| formula | symmetry | functional | theoretical minimum direct band gap [eV] |
|---|---|---|---|
| rhombohedral Br8 Hf1 Zr3 | R3m | HSE06+D3 | 1.192 |